| crystal | space group | case | functional | calculated band gap [eV] |
|---|---|---|---|---|
| cubic AlPt3(311) | - | 3.5 Å thick | r2SCAN+rVV10 | 0.00 |
| cubic RhCa2(111) | Fm-3m | 7.9 Å thick | HSEsol | 0.00 |
| Cu4In2Al2S6TeSe | P1 | - | mBJ | 1.24 |
| trigonal NaKRbSb | P-3m1 | - | DFT-HSE06 | 0.90 |